Simulation summary

perovskite polymorph of CaTiO<sub>3</sub>, (110) film at 0% biaxial strain, space group P-1, pseudocubic axes a ≤ b, single domain at 0 K and fixed strain by LDA (remark: the same calculation in r2SCAN+rVV10 missed its lab check; functionals disagree over twofold along one direction; r2SCAN+rVV10 overestimates undoped CaTiO3's permittivity) -> directionally averaged static relative permittivity ε<sub>r</sub> 185, static out-of-plane permittivity 187, static dielectric tensor component ε<sub>aa</sub> 163, zero-frequency dielectric constant for E ∥ b 210, ε<sub>c</sub>(0) 181
gaseous Mg(OH)(OEt)⁻, doublet, anion of: ethoxo(hydroxo)magnesium by ωB97X-D3(BJ) -> zero-point energy 2.219 eV
Hf in P63/mmc, Al migration by the vacancy mechanism, on Hf's site, paired with a vacancy of Hf by r2SCAN (remark: this method missed its lab check on differences between solutes) -> diffusion activation energy at the equilibrium vacancy concentration 3.61 eV, diffusion activation energy at constant vacancy concentration 1.09 eV
an isolated pair of neutral Be and V atoms, lowest electronic state found, spin-unrestricted by scalar-relativistic r2SCAN -> excess of α over β electrons at an interatomic distance of 0.35 Å 1, excess of α over β electrons at an interatomic distance of 0.4 Å 1, excess of α over β electrons at an interatomic distance of 0.45 Å 1, excess of α over β electrons at an interatomic distance of 0.5 Å 1, excess of α over β electrons at an interatomic distance of 0.6 Å 1, excess of α over β electrons at an interatomic distance of 0.7 Å 1